Computed values

Task: estimate the HSE result for orthorhombic ordered Rb0.5Li0.5F in Cmcm.
Answer: theoretical E_g^dir 8.596 eV, Voigt–Reuss–Hill shear modulus 20.55 GPa, aggregate Young's modulus Y (VRH) 51.97 GPa, Poisson's ratio from the Hill-averaged bulk and shear moduli 0.265, longitudinal sound velocity v_l (polycrystalline) 4.293 km s⁻¹ and S-wave velocity of the polycrystalline material 2.429 km s⁻¹

Q: What does PET-OMat-S (machine-learned potential) give for cubic MnCo2Sn in Fm-3m?
A: The lowest zone-center optical phonon frequency (negative if imaginary) is 203.4 cm-1.

Q: What does r²SCAN give for orthorhombic Al4N3As in Pmm2?
A: The lowest zone-center optical phonon frequency (negative if imaginary) is 134.7 cm-1.

Task: estimate the TASK result for Hg2ZnSeTe2 in Cm.
Answer: theoretical E_g^dir 0.522 eV

Q: What does AM05 give for YScIn in P4/nmm (remark: doubtful: it includes the strain energy of another functional's geometry)?
A: The formation energy per atom is -0.36 eV/atom.

Task: estimate the B1WC result for hexagonal Ba3As2P in P-62m.
Answer: theoretical band-gap energy 1.10 eV

Task: estimate the GGA-PBEsol result for hexagonal Ni2PdSn in P63/mmc.
Answer: C33 292.4 GPa, C44 30.92 GPa, Poisson's ratio from the Hill-averaged bulk and shear moduli 0.399, longitudinal sound velocity v_l (polycrystalline) 4.662 km s⁻¹, S-wave velocity of the polycrystalline material 1.909 km s⁻¹ and θ_D from elastic constants 265.8 K

Task: estimate the GGA-PBEsol result for tetragonal Ir3In in I4/mmm (remark: without LO-TO splitting).
Answer: top zone-centre optical mode 213 cm-1